* gas-phase dissociative ionization e⁻ + Ru(vtms)(CO)3 → Ru(CO)3 + SiMe3(vinyl)⁺ + 2 e⁻, vtms: vinyltrimethylsilane: ωB97M-V//ωB97X-D3(BJ) (remark: not checked against measurements) thermochemical threshold at 0 K 10.82 eV
* amorphous In-Ga-Zn-O (In:Ga:Zn = 1:3:6), O atom (neighbours Ga at 1.82 Å (which has 4 O), Zn at 1.91 Å (4 O), Zn at 1.97 Å (4 O)), quenched structure 6, no defects, broadening of 1 eV, energy axis shifted so the ZnO peak matches experiment: r2SCAN with half a core hole (remark: not checked against measurements; a learned potential made the glass) O K-edge XAS peak cross-section (1st of 2 peaks) 1.25 Mb, O K-edge XAS intensity at the top of peak 2 of 2 (as a cross section) 0.53 Mb
* surface step Co(CH₂CHCH₂)(CO)₃(ads) → Co(CH₂CHCH₂)(CO)₂(ads) + CO(ads) on Co/Si-terminated CoSi(100) with a preadsorbed H coverage of 15.4 nm⁻², simulation cell of 1.56 nm² in the surface plane: RPBE//rev-vdW-DF2 (remark: the clean surface's value is doubtful) change in apparent activation energy relative to the clean surface, both measured from the gas phase 1.33 eV
* m-HfO₂, In_Hf–S_O, lowest formation energy configuration for each q: DD-r2SCAN (remark: not checked against measurements) lowest principal value of the force dipole tensor at defect charge q = -1, Fermi level at the top of the valence band (positive when it dilates the crystal) 2.6 eV, second-largest principal value of the elastic dipole tensor Pij at q = -1 with the Fermi level at the valence band edge (positive sign for expansion) 19.0 eV, P1 in the -1 charge state for EF = Ev (elastic dipole principal values ordered P1 ≥ P2 ≥ P3, positive for dilatation of the crystal) 23.8 eV